Computed values

ωB97M-V//r2SCAN+rVV10 predicts that the reaction O-H* + SiH3(NSi2H6) → O-SiH2(NSi2H6)* + H2 on OH-terminated amorphous SiO₂ (4.1 OH nm⁻²) (surface cell area 1.45 nm²) (remark: r2SCAN+rVV10 missed its lab check on barriers; one patch of a glass that a learned potential made; the slab has a lower form) has an activation energy Ea referenced to the adsorbed state of 1.74 eV and a ΔE‡ relative to the separated reactants of 0.96 eV.

RPBE//r2SCAN+rVV10 gives the etch step (*Si)3SiH + HBr(g) → (*Si)2SiHBr + *SiH (HBr breaking the Si-Si back bond) on Si(111):H with one H per top Si (1.15 nm² supercell) (remark: r2SCAN+rVV10 missed its lab check on barriers) an activation energy Ea, referenced to the adsorbed state of 1.83 eV, a saddle-point energy relative to the separated reactants of 1.88 eV, a reverse activation barrier, Ea,rev of 1.33 eV and a max_(i<j) (Ej − Ei) along the reaction path of 1.88 eV.